{"compound": "V3Ni12Al", "space_group": "P-6m2", "method": "r2SCAN", "average energy of a set of vacancies [eV]": 1.60}
{"compound": "ZrCo4Al", "space_group": "F-43m", "method": "r2SCAN", "average energy of a set of vacancies [eV]": 1.48}
{"compound": "LiNi4Ge2", "space_group": "P42/mnm", "method": "r2SCAN", "average energy of a set of vacancies [eV]": 1.44}
{"compound": "AuCu3-type ScIn3", "space_group": "Pm-3m", "method": "r2SCAN", "average energy of a set of vacancies [eV]": 0.30}
{"compound": "FeAlSi", "space_group": "I4mm", "method": "r2SCAN", "average energy of a set of vacancies [eV]": 0.62}
{"compound": "CaYSi2", "space_group": "Amm2", "method": "r2SCAN", "average energy of a set of vacancies [eV]": 1.65}
{"compound": "GdGa4", "space_group": "Imma", "method": "r2SCAN", "average energy of a set of vacancies [eV]": 0.58}
{"compound": "SrRh4Ge6", "space_group": "I-42m", "method": "r2SCAN", "average energy of a set of vacancies [eV]": 1.29}
{"compound": "Sc4AgCd3", "space_group": "P4/mmm", "method": "r2SCAN", "average energy of a set of vacancies [eV]": 1.34}
{"compound": "TaCu", "space_group": "P4/nmm", "method": "r²SCAN+rVV10", "average energy of a set of vacancies [eV]": 1.37}
{"compound": "Ba3Al2Sn2", "space_group": "Immm", "method": "PBEsol", "average energy of a set of vacancies [eV]": 1.64}
{"compound": "HoFeCo", "space_group": "Imma", "method": "r2SCAN", "average energy of a set of vacancies [eV]": 2.12}
{"compound": "La3ScAl8", "space_group": "R3m", "method": "r2SCAN", "average energy of a set of vacancies [eV]": 1.32}
{"compound": "Sr2Rh3Zn", "space_group": "R-3m", "method": "r2SCAN", "average energy of a set of vacancies [eV]": 1.26}
{"compound": "Rh5AgZn6", "space_group": "Immm", "method": "r2SCAN", "average energy of a set of vacancies [eV]": 1.31}
{"compound": "Cu7Sb", "space_group": "P21/m", "method": "r2SCAN", "average energy of a set of vacancies [eV]": -0.25}
{"compound": "Zr2Ge", "space_group": "I4/mcm", "method": "r2SCAN", "average energy of a set of vacancies [eV]": 3.17}
{"compound": "L21 Co2NbAl", "method": "r²SCAN+rVV10", "average energy of a set of vacancies [eV]": 2.13}
{"compound": "Ca2Cu2Ga", "space_group": "Immm", "method": "r2SCAN", "average energy of a set of vacancies [eV]": 1.20}
{"compound": "hexagonal Fe3Sn", "method": "r2SCAN", "average energy of a set of vacancies [eV]": 1.13}
{"compound": "AgIn2", "space_group": "Fm-3m", "method": "r2SCAN", "average energy of a set of vacancies [eV]": 0.62}
{"compound": "MAX-phase Ti2GaN", "method": "r2SCAN", "average energy of a set of vacancies [eV]": 2.27}
{"compound": "U2ScNi9", "space_group": "R3m", "method": "r2SCAN", "average energy of a set of vacancies [eV]": 0.68}
{"compound": "Sc2AlSi2", "space_group": "P4/mbm", "method": "r2SCAN", "average energy of a set of vacancies [eV]": 1.45}